Simulation summary

Formula & Space group & Functional & Hole eff. mass (ab plane) [m_e] & m*h,∥c [m_e] \\
\hline
Cu2MgTiSe4 & I-42m, #121 & r2SCAN meta-GGA & 1.9 & 2.1 \\